With r2SCAN+rVV10, we obtain for Y2GaI2 in P-3m1, no. 164 a cell volume per atom of 32 Å3/atom.